| Compound | Case | Functional | Result |
|---|---|---|---|
| [In(C6H4NO2)(H2O)4]²⁺(aq) | octahedral, singlet, ligand bound by 1 carboxyl O and 1 ring N; ligand, in any protonation state: picolinate | ωB97M-V/SMD//B3LYP-D4 with 12 explicit outer waters | total intrinsic atomic orbital charge on the outer waters 0.71 e |
| EtNH2 adsorbed on Ru(0001), with a full layer of H in fcc hollows | molecularly adsorbed at 0.99 per nm² | r2SCAN+rVV10 | deformation energy of the surface 0.24 eV; deformation energy of the adsorbate 0.01 eV; interaction energy of the deformed adsorbate and surface -0.90 eV; nonlocal dispersion term of the adsorption energy -0.31 eV |